DFT results

* gaseous CuCl⁺, doublet, cation of: copper monochloride: ωB97X-D3(BJ) d(Cu–Cl) 2.102 Å
* gaseous CuCl(PMe3), name: chloro(trimethylphosphine)copper: ωB97X-D3(BJ) d(Cu–Cl) 2.107 Å, d(Cu–P) 2.173 Å, θ_Cl-Cu-P 180 °
* product-side complex on the gas-phase silylation pathway from CuCl + Si2Cl6 to Cu(SiCl3) + SiCl4, multiplicity: singlet: ωB97X-D3(BJ) d(Cu–Cl) for the bond broken by the reaction 3.28 Å, Cu-Cl Mayer bond order (bond broken by the reaction) 0.02, internuclear distance R(Si-Si) of the bond that undergoes scission 4.58 Å, Mayer bond order of the breaking Si–Si bond 0.00, Cu-Si internuclear distance for the bond formed in going from reactants to products 2.24 Å, Mayer bond index of the Cu-Si bond that the reaction creates 1.00
* the reactant complex of the gas-phase silylation CuCl + SiH2Cl2 → Cu(SiHCl2) + HCl, singlet: ωB97X-D3(BJ) d(Cu–Cl) for the bond broken by the reaction 2.08 Å, Cu-Cl Mayer bond order (bond broken by the reaction) 0.96, d(H–Si) for the bond broken by the reaction 1.47 Å, H-Si Mayer bond order (bond broken by the reaction) 0.95, Cu-Si internuclear distance for the bond formed in going from reactants to products 2.87 Å, Mayer bond index of the Cu-Si bond that the reaction creates 0.11
* the reactant complex of the gas-phase silylation CuCl + Si2H6 → Cu(SiH3) + SiH3Cl, singlet: ωB97X-D3(BJ) d(Cu–Cl) for the bond broken by the reaction 2.10 Å, Cu-Cl Mayer bond order (bond broken by the reaction) 0.98, internuclear distance R(Si-Si) of the bond that undergoes scission 2.35 Å, Mayer bond order of the breaking Si–Si bond 0.88, Cu-Si internuclear distance for the bond formed in going from reactants to products 2.39 Å, Mayer bond index of the Cu-Si bond that the reaction creates 0.49
* gaseous CuCl(OH)⁺, triplet, cation of: chloro(hydroxo)copper: ωB97X-D3(BJ) (remark: a ground state's spin is unsure) d(Cu–Cl) 2.076 Å, d(Cu–O) 1.821 Å, θ_Cl-Cu-O 173 °